Q: What does PBEsol on HSE06 geometries give for a Cr-on-Si substitution (CrSi) in 4H-carborundum (4H polytype, charge -1, spin 3/2, on the quasi-cubic site of Si, about Cs symmetry, nucleus: Si with 4 C at 1.85 to 1.89 Å, 3.08 Å from the atom with the most spin, mean of 4 alike) (remark: the isotropic part lacks core polarization)?
A: The isotropic hyperfine interaction with the ²⁹Si nucleus is -18.7 MHz and the A_dip(²⁹Si) (A∥ = A_iso + 2A_dip) is -0.70 MHz.

Task: estimate the HSE06-D3(BJ)//r²SCAN+rVV10 result for the reaction O-H* + Mo(NMe2)4 → O-Mo(NMe2)3* + HNMe2 (Mo(NMe2)4 = tetrakis(dimethylamido)molybdenum) at a full inhibitor layer of bis(dimethylamino)dimethylsilane (bound by SiMe2(NMe2)2 + H* → SiC4H12N* + C2H7N; 1.8 per nm²), less one molecule per cell, on amorphous Al2O3 with 7.2 OH per 100 Å² of surface (cell footprint 1.11 nm²) (remark: not checked against measurements; an unconfirmed saddle; one patch of a glass that a learned potential made; the slab has a lower form).
Answer: transition-state level, with the zero of energy at the separated reactants -0.81 eV and increase in TS energy caused by the inhibitor, relative to the uninhibited surface, each at its best site 0.22 eV

Task: estimate the DD-r²SCAN result for the Li–vacancy complex (LiGa–VN) in hexagonal gallium(III) nitride (lowest formation energy configuration for each q) (remark: not checked against measurements).
Answer: lowest principal value of the defect elastic dipole, q = +1, Fermi energy at the valence-band maximum (expansion positive) 7.7 eV, second-largest principal value of the elastic dipole tensor Pij at q = +1 with the Fermi level at the valence band edge (positive sign for expansion) 11.3 eV and maximum eigenvalue of the elastic dipole tensor Pij for q = +1 and EF = E_VBM (positive = expansive) 12.7 eV

Q: What does optB88-vdW//rev-vdW-DF2 give for Al(CH3)3 adsorbed on Al-terminated RuAl(100) precovered with 1.2 (EtCp) per nm² (1.61 nm² of surface per periodic cell) (remark: the same calculation in rev-vdW-DF2 missed its lab check on clean surfaces; the search may have missed a lower arrangement of the layer)?
A: The adsorption energy E_ads (negative = bound) is -1.48 eV.

Q: What does r²SCAN+rVV10 give for a freestanding (001)-oriented tetragonal ZrO2 (P42/nmc) thin film with a thickness of 6 cation layers (planes indexed using lattice constants 3.6, 3.6, 5.2 Å, after adsorption of 1 HF on each face of the 26 Å² cell) (remark: not checked against measurements; the film left that phase as it relaxed, and what it became depends on the search)?
A: The slab energy in excess of the bulk crystal and free HF at 0 K, divided by the total area of both surfaces is 0.125 J/m2, the relative energy (references: bulk monoclinic P21/c and free HF, 0 K) is 94.5 meV per cation and the energy of adsorption on the initially bare film, per HF (negative when energetically favoured) is -2.458 eV.

Task: estimate the DFT (r2SCAN) result for fluorite-type AuIn2 (r2SCAN lattice parameters and atomic positions).
Answer: ballistic conductance per unit area across the (001) plane 0.666 ×10¹⁵ S/m², ballistic conductance per unit area across the (110) plane 0.667 ×10¹⁵ S/m² and ballistic conductance per unit area across the (111) plane 0.691 ×10¹⁵ S/m²

Task: estimate the ωB97M-V/C-PCM//B3LYP-D4 result for the aqueous cleavage of the Ge-Ge bond of Ge(GeH3)(OH)2-GeH3 (a cluster model of germanium) by two HF (3 additional explicit water molecules, 1 M preassociated etchant, direct pathway without an adduct, not the lowest pathway found) (remark: this method missed its lab check; ωB97M-V's barriers for Ge and SiGe are far above those from measured etch rates).
Answer: ΔG‡ at 25 °C (maximum rise in G from the reactants or any prior minimum) 152.9 kJ/mol

Task: estimate the ωB97M-V/SMD//B3LYP-D4 result for the second transition state in the aqueous cleavage of the Si-N bond of Si(NH2)3-NHSiH3 (a cluster model of silicon nitride) by two HF (3 further explicit waters, etchant at 1 mol/L, its parts already together, associative path; at this point: 2 H transfers).
Answer: bond order (Wiberg) of the Si–N linkage to the departing fragment 0.77, partial charge on the central Si from IAO population analysis 1.77 e and IAO atomic charge on the departing N atom -1.18 e

Task: estimate the optB88-vdW//r²SCAN+rVV10 result for the reaction HfCl4 → HfCl3* + Cl* at a full inhibitor layer of thiophene (bound by thiophene → C4H4S*; 2.7 per nm²) on bare W(110) (1.48 nm² cell) (remark: not checked against measurements; from a constrained structure, not a true saddle).
Answer: transition-state level, with the zero of energy at the separated reactants -0.44 eV, activation barrier from the adsorbed state 0.41 eV and increase in TS energy caused by the inhibitor, relative to the uninhibited surface, each at its best site 2.00 eV

Task: estimate the optB88-vdW//rev-vdW-DF2 result for the reaction Ti(CH3C(CH2)CH3)Cl3* → TiCl3* + CH3C(CH2)CH3* on Al-terminated Al3Ti(110) (remark: the same calculation in rev-vdW-DF2 missed its lab check; the barrier may be far too high, as the path may not begin at the reactant's lowest pose).
Answer: energy barrier for the surface reaction from the adsorbed initial state 0.56 eV

Task: estimate the r²SCAN+rVV10 result for yttrium-doped wurtzite GaN (8.33% of cation sites) (0 GPa, Ga44Y4N48 quasirandom supercell, single configuration).
Answer: effective coordination number of Ga 4.0, average bond length of Ga 1.952 angstrom, effective coordination number of Y 4.0, average bond length of Y 2.200 angstrom, effective coordination number of N 3.9 and average bond length of N 1.961 angstrom

Task: estimate the ωB97M-V//ωB97X-D3(BJ) result for the gas-phase dissociative ionization e⁻ + ZnMe(StBu) → ZnMe + StBu⁺ (rearranged) + 2 e⁻ (remark: not checked against measurements).
Answer: 0 K thermochemical limit for the reaction 9.80 eV

Task: estimate the hybrid DFT (HSE06) result for Pca2₁ HfO2 with 6.25% Dy on cation sites, compensated by vacancies on 1.56% of O sites (0 GPa, Hf30Dy2O63 quasirandom supercell, single configuration) (remark: not checked against measurements).
Answer: BH 211 GPa and VRH shear modulus 108 GPa

Q: What does optB88-vdW//r²SCAN+rVV10 give for the reaction C2F3O2* → C2F3O* + O* at a full inhibitor layer of CF3COOH (bound by CF3COOH → C2O2F3* + ½ H2; 6.1 per nm²) on clean Cu(111) surface (cell footprint 1.48 nm²) (remark: r2SCAN+rVV10 missed its lab check on layers' densities and losses; other bonds change too)?
A: The Ea is 2.33 eV.

Task: estimate the RPBE//rev-vdW-DF2 result for the elementary step *IrF6 + *SiCl3 → *IrF5 + *SiCl3F on the Si-terminated (011) surface of IrSi (b < a < c setting) (remark: only an estimate, as no saddle converged; further bonds break past the saddle).
Answer: activation barrier from reactants adsorbed at infinite separation 0.59 eV

Q: What does DFT (r2SCAN) give for an O atom (bonded to 2 In and 2 Zn; 2.80 Å from the defect) at interstitial H (charge -1; as H on metal; nearest metals In at 1.8 Å, In at 2.0 Å, In at 2.9 Å, In at 2.9 Å and In at 3.0 Å) in amorphous In-Zn-O with In:Zn = 1:1 (remark: such values missed their lab check; a learned potential made the glass; usually not the lowest form at this charge)?
A: The ¹⁷O quadrupolar coupling constant C_Q is -1.26 MHz and the EFG asymmetry parameter η is 0.74.

Q: What does HSE06+rVV10 on r²SCAN+rVV10 geometries give for a single Al adatom on substrate-free graphene with a Stone-Wales defect (remark: the same calculation in r2SCAN+rVV10 missed its lab check)?
A: The Eb at the lowest-energy site, relative to the free atom (positive = bound) is 1.81 eV, the energy at the top of the pass-through barrier, relative to the atom far from the sheet is 2.76 eV, the energy at the global minimum site vs. adatom on the pristine sheet is -0.67 eV and the transition-state energy of through-layer migration, adatom on the pristine layer as reference is 3.90 eV.

Q: What does self-consistent HSE06 on r²SCAN+rVV10 geometries give for a shorted capacitor of wurtzite Al0.67Sc0.33N (0001) between N-ended WN(0001) electrodes (8 cation planes thick, ordered alloy with zigzag chains of the rarer cation, NiAs-type WN strained to fit the film, abrupt single-domain model) (remark: not checked against measurements; an electrode reconstructed; a band edge is near the Fermi level in r2SCAN+rVV10, so carriers may spill into the film; a hybrid is unreliable in the metal)?
A: The internal electric field along the film normal (positive along the polarization) is 1.8 MV/cm.

Q: What does rev-vdW-DF2 give for the band of the Si-O stretch of OH bonded to Si (2 modes per cell) at the reacting site before the step O-H* + Hf(NEtMe)4 → O-Hf(NEtMe)3* + HNEtMe on 2×1-reconstructed (100) face of silicon with each row consisting of identically oriented OH–Si–Si–H dimers (cell covering 1.2 square nanometres)?
A: The avg. bond length (stretching bonds) is 1.685 angstrom.

Q: What does harmonic transition-state theory on rev-vdW-DF2 give for the reaction SiClN(C(CH3)(NCH3))(CH3)* → SiN(C(CH3)(NCH3))(CH3)* + Cl* on Si-terminated CoSi2(111) (remark: this method missed its lab check on barriers)?
A: The 200 °C forward rate constant, log10(k/s⁻¹) is -0.5, the 300 °C forward rate constant, log10(k/s⁻¹) is 1.9, the 400 °C forward rate constant, log10(k/s⁻¹) is 3.6 and the base-10 logarithm of the per-site reverse rate constant in s⁻¹ at 300 °C and unit coverages is 1.8.

Task: estimate the DFT (r2SCAN) result for a freestanding (112) thin film (t = 0.68 nm) of niobium monoarsenide (NbAs) [I41md] (asymmetric slab of 6 atomic layers, Nb-terminated top surface) (remark: not checked against measurements; magnetic here, unlike the bulk, perhaps spuriously).
Answer: formation energy per atom relative to the parent bulk crystal at 0 K 0.596 eV per atom and excess energy per unit nominal surface area at 0 K 1.83 J/m2

Task: estimate the RPBE ΔSCF on r²SCAN+rVV10 geometries result for a Si atom (in ClSi; bonded to Cl, and to 3 Ir of the surface) of reacted SiH3Cl (split into ClSi (on Ir) and 3 × H (on Ir)) on bare Ir(111) (coverage 0.98 per nm²) (remark: not checked against measurements; other products may be lower).
Answer: Si 2p3/2 binding energy plus the adsorbate-free surface's work function, minus the 2p3/2 binding energy of Si bonded to 3 H and Cl in gaseous SiH3Cl -2.27 eV

Task: estimate the DFT (r2SCAN) result for YCuP2 [P4/nmm] (r2SCAN lattice parameters and atomic positions).
Answer: ballistic conductance per unit area across the (001) plane 0.0890 ×10¹⁵ S/m², ballistic conductance per unit area across the (100) plane 0.522 ×10¹⁵ S/m², ballistic conductance per unit area across the (110) plane 0.450 ×10¹⁵ S/m², ballistic conductance per unit area across the (101) plane 0.488 ×10¹⁵ S/m² and ballistic conductance per unit area across the (111) plane 0.435 ×10¹⁵ S/m²

Task: estimate the PBEsol on HSE06 geometries result for the Al–Cu complex (Al_Si–Cu_i) in quartz (silicon dioxide) [P3221] (defect charge -1, electron spin 1/2, point symmetry ~C2) (remark: this charge is never the stable one).
Answer: integrated spin density summed over all Al sites 0.00 electrons, integrated spin density summed over all Cu sites 0.33 electrons, integrated spin density summed over all O sites 0.47 electrons and integrated spin density summed over all Si sites 0.20 electrons